{"formula": "clean Ge(100)-p(2×2) surface with asymmetric dimers", "case": "surface Ge atom (bonded to 3 Ge, and to C of the adsorbate; 0.5 Å below the adsorbate-free surface's top heavy atom) beside intact adsorbed hexafluorobutadiene, adsorbate coverage of 0.78 per nm²", "xc": "r2SCAN on r2SCAN+rVV10 geometries", "ground-state partial charge on Ge from Bader analysis [e]": 0.33, "Bader charge on core-ionised Ge, counting the hole's positive charge [e]": 0.02}